Simulation summary

compound	symmetry	system	method	remark	result
lead metastannate (PbSnO₃)	P4mm, No. 99	same cell size and shape as PbTiO₃	PBEsol	-	mean NN distance 2.080 Å; average distance from the Sn site to its 5 nearest neighbors 1.975 Å
PdNiGe₂	P2₁/m, No. 11	(010) in-plane biaxial strain of +4.5%, no out-of-plane cell relaxation	PBE	-	mean NN distance 2.475 Å; shortest bond length from Pd to its first coordination sphere 2.575 Å; first-shell Pd bond distance (max.) 3.089 Å
Zr2S3Se	-	sheet	r2SCAN	-	mean NN distance 2.586 Å; height difference Δz between the highest and lowest atoms 3.036 Å; a-axis length 3.721 Å; b lattice parameter 6.443 Å; average distance from the Zr site to its 6 nearest neighbors 2.602 Å
ScInO₃	R3c, No. 161	same cell size and shape as InGaO₃	PBE	-	mean NN distance 2.033 Å; average distance from the Sc site to its 6 nearest neighbors 2.085 Å
MoCSi	I4mm	+1.6% biaxial strain in the (001) plane, other dimensions held	PBEsol	-	mean NN distance 2.240 Å; shortest bond length from C to its first coordination sphere 2.183 Å; first-shell C bond distance (max.) 2.183 Å
HfVO₄	Pc, No. 7	(001) in-plane biaxial strain of -3%, no out-of-plane cell relaxation	r2SCAN	-	mean NN distance 1.864 Å; shortest bond length from O to its first coordination sphere 1.782 Å; first-shell O bond distance (max.) 2.201 Å
HfZrSe₂Te₂	-	two-dimensional (2D) nanosheet, biaxially strained in plane by +1.2%	PBE	-	mean NN distance 2.761 Å; height difference Δz between the highest and lowest atoms 3.324 Å; shortest bond length from Se to its first coordination sphere 2.670 Å; first-shell Se bond distance (max.) 2.705 Å
Sc₃AlN₄	R3̄m, No. 166	under uniaxial strain of +2% in the [112̄0] direction, other dimensions fixed	PBEsol	-	mean NN distance 2.174 Å; shortest bond length from Sc to its first coordination sphere 2.216 Å; first-shell Sc bond distance (max.) 2.235 Å
Cd₃Al₂O₆	R3m, No. 160	same cell size and shape as Cd₃Ga₂O₆	PBEsol	-	mean NN distance 2.052 Å; Al-site bond distance averaged over the first neighbor shell 2.019 Å
CdZn₅O₆	Cm, No. 8	(100) in-plane biaxial strain of +2.4%, no out-of-plane cell relaxation	PBE	-	mean NN distance 2.040 Å; shortest bond length from Cd to its first coordination sphere 2.199 Å; first-shell Cd bond distance (max.) 2.254 Å
SnPtSe₄	P2/m, No. 10	same cell size and shape as SnPtS₄	PBE+D3(BJ)	-	mean NN distance 2.519 Å; average distance from the Se site to its 3 nearest neighbors 2.572 Å
Li₂AgHF₂	P3̄m1, No. 164	(0001) in-plane biaxial strain of +3%, no out-of-plane cell relaxation	PBEsol	-	mean NN distance 2.121 Å; shortest bond length from H to its first coordination sphere 2.109 Å; first-shell H bond distance (max.) 2.109 Å
Mg₁₇La₂	P6₃/mmc, No. 194	(112̄0) in-plane biaxial strain of -3%, no out-of-plane cell relaxation	PBE	-	mean NN distance 2.978 Å; shortest bond length from La to its first coordination sphere 3.445 Å; first-shell La bond distance (max.) 3.953 Å
Mg₄MnO₅	R3̄m, No. 166	under uniaxial strain of +1.6% in the [0001] direction, other dimensions fixed	PBE	-	mean NN distance 2.149 Å; shortest bond length from Mg to its first coordination sphere 2.131 Å; first-shell Mg bond distance (max.) 2.148 Å
HfZrTi₂N₄	Pmmm, No. 47	(010) in-plane biaxial strain of +1.6%, no out-of-plane cell relaxation	PBEsol	-	mean NN distance 2.191 Å; shortest bond length from Zr to its first coordination sphere 2.190 Å; first-shell Zr bond distance (max.) 2.255 Å
CaMn₄O₈	R3̄m, No. 166	(0001) in-plane biaxial strain of +1%, no out-of-plane cell relaxation	PBEsol	-	mean NN distance 1.953 Å; shortest bond length from O to its first coordination sphere 1.902 Å; first-shell O bond distance (max.) 1.945 Å
Li₇TaO₆	R3, No. 146	under uniaxial strain of -1.5% in the [0001] direction, other dimensions fixed	LDA	-	mean NN distance 1.877 Å; shortest bond length from O to its first coordination sphere 1.819 Å; first-shell O bond distance (max.) 2.043 Å
Zn₂Sc₂O₅	P6₃/mmc, No. 194	(112̄0) in-plane biaxial strain of -2.25%, no out-of-plane cell relaxation	PBE	-	mean NN distance 1.980 Å; shortest bond length from Zn to its first coordination sphere 1.951 Å; first-shell Zn bond distance (max.) 2.020 Å
MgAg	Pm-3m	on the lattice of MgPd	PBE	-	mean NN distance 2.761 Å; average distance from the Ag site to its 8 nearest neighbors 2.761 Å
ZrHfCN	R3m, No. 160	same cell size and shape as TiHfCN	PBEsol	-	mean NN distance 2.199 Å; average distance from the Zr site to its 6 nearest neighbors 2.220 Å
Cs₂VPbCl₆	Fm3̄m, No. 225	same cell size and shape as Cs₂VPbBr₆	PBEsol	-	mean NN distance 2.870 Å; Cl-site bond distance averaged over the first neighbor shell 2.555 Å
GeS	Pnma	on the lattice of GeSe	rVV10	-	mean NN distance 2.465 Å; average distance from the S site to its 3 nearest neighbors 2.527 Å
W₃Mo₂	C2/m, No. 12	under +1.5% shear between [001] and [010]	PBEsol	-	mean NN distance 2.705 Å; shortest bond length from Mo to its first coordination sphere 2.703 Å; first-shell Mo bond distance (max.) 2.742 Å
Fe5Pt3Ni2	P4/mmm	+1.5% uniaxial strain along [100], other dimensions held	PBEsol	-	mean NN distance 2.556 Å; shortest bond length from Ni to its first coordination sphere 2.504 Å; first-shell Ni bond distance (max.) 2.671 Å
manganese monogermanide (MnGe)	P2₁3, No. 198	same cell size and shape as RuGe	PBEsol	-	mean NN distance 2.443 Å; average distance from the Mn site to its 13 nearest neighbors 2.763 Å
FeScO₂Cl₂	-	two-dimensional (2D) nanosheet	PBEsol	not the ground state	mean NN distance 2.160 Å; height difference Δz between the highest and lowest atoms 5.322 Å; a-axis length 3.353 Å; b lattice parameter 3.899 Å; average distance from the Sc site to its 4 nearest neighbors 2.080 Å
magnesium germanium nitride (MgGeN₂)	P3m1, No. 156	(0001) in-plane biaxial strain of +3%, no out-of-plane cell relaxation	PBEsol	-	mean NN distance 1.904 Å; shortest bond length from Ge to its first coordination sphere 1.772 Å; first-shell Ge bond distance (max.) 1.772 Å
LiAg₂H₆	P321, No. 150	(101̄0) in-plane biaxial strain of +3%, no out-of-plane cell relaxation	PBEsol	-	mean NN distance 1.833 Å; shortest bond length from H to its first coordination sphere 1.803 Å; first-shell H bond distance (max.) 1.988 Å
B-Ta2O5	C2/c	+2.25% biaxial strain in the (010) plane, other dimensions held	r2SCAN	-	mean NN distance 1.903 Å; shortest bond length from O to its first coordination sphere 1.846 Å; first-shell O bond distance (max.) 2.175 Å
CoV2Se4	C2/m	+2% uniaxial strain along [100], other dimensions held	r2SCAN	-	mean NN distance 2.426 Å; shortest bond length from Co to its first coordination sphere 2.415 Å; first-shell Co bond distance (max.) 2.477 Å
hafnium titanate (HfTiO₄)	Pmn2₁, No. 31	(001) in-plane biaxial strain of +2.25%, no out-of-plane cell relaxation	PBEsol	-	mean NN distance 1.909 Å; shortest bond length from Ti to its first coordination sphere 1.809 Å; first-shell Ti bond distance (max.) 2.041 Å
HfCoNiSi₂	I4̄m2, No. 119	(001) in-plane biaxial strain of +2.4%, no out-of-plane cell relaxation	PBEsol	-	mean NN distance 2.396 Å; shortest bond length from Co to its first coordination sphere 2.267 Å; first-shell Co bond distance (max.) 2.267 Å